First-principles data

compound, symmetry, system, functional, remark, γ_surf [J m⁻²], measured
tetragonal Sc2RuSn, P4/mmm, "(110)-oriented surface, d_slab = 6.8 Å", vdW-DF-cx, doubtful: it includes the strain energy of another functional's geometry, 1.6, -
LaAgCuGe2, I-4m2, "(100) surface, 4.3 Å film", DFT (r2SCAN), -, 1.2, -
monoclinic TaNb10, C2/m, "(110)-oriented surface, d_slab = 9.6 Å", DFT (r2SCAN), -, 2.5, -
rhombohedral SnGeSeTe, R3m, "(11-20)-oriented surface, d_slab = 6.3 Å", LAK, doubtful: it includes the strain energy of another functional's geometry, 0.3, -
orthorhombic Zr2Co2Sn, Cmmm, "(110)-oriented surface, d_slab = 14.9 Å", hybrid DFT (HSE06), doubtful: it includes the strain energy of another functional's geometry, 1.9, -
monoclinic Au2Ag7Ga2, C2/m, "(010)-oriented surface, d_slab = 8.0 Å", PET-MAD-S 1.6 (machine-learned potential), -, 1.1, -
rhombohedral Au (gold), R-3m, "(0001)-oriented surface, d_slab = 7.1 Å", hybrid DFT (HSE06), doubtful: it includes the strain energy of another functional's geometry, 0.8, Au (Fm-3m): mean surface energy = 1.39 J/m² (at melting point)
Sr2AgZn, P4/mmm, "(110) surface, 5.4 Å film", SevenNet-l3i5 (machine-learned potential), -, 0.2, -
cubic TiNbVIr, F-43m, "(110)-oriented surface, d_slab = 10.9 Å", MACE-MPA-0 (machine-learned potential), -, 2.3, -
tetragonal TaRu3Al2, P4/mmm, "(110)-oriented surface, d_slab = 8.7 Å", mBEEF, doubtful: it includes the strain energy of another functional's geometry, 2.6, -
Ti4SnN2O, P-6m2, "(11-20) surface, 4.6 Å film", HISS, doubtful: it includes the strain energy of another functional's geometry, 1.8, -
rhombohedral Zr2Nb2CN3, R3m, "(11-20)-oriented surface, d_slab = 6.4 Å", DFT (r2SCAN), -, 2.8, -
tetragonal TaNb2Si2, P4/mbm, "(100)-oriented surface, d_slab = 6.7 Å", hybrid DFT (HSE06), doubtful: it includes the strain energy of another functional's geometry, 2.8, -
orthorhombic Y3Au2Zn3, Cmcm, "(110)-oriented surface, d_slab = 8.1 Å", PET-OMAD-S (machine-learned potential), -, 1.3, -
Zr3S, Cmcm, "(010) surface, 5.0 Å film", PET-MAD-S 1.6 (machine-learned potential), -, 1.7, -
tetragonal V5Si3 (pentavanadium trisilicide), I4/mcm, "(101)-oriented surface, d_slab = 6.3 Å", DFT (r2SCAN), -, 2.5, -